DFT results

With GGA-PBEsol, we obtain for Ge diffusion along the Σ5 (210)[001] symmetric tilt grain boundary in fcc Al (remark: the same calculation in r2SCAN missed its lab check) a solute segregation energy from the preferred site in bulk aluminum (negative for binding) of -0.30 eV.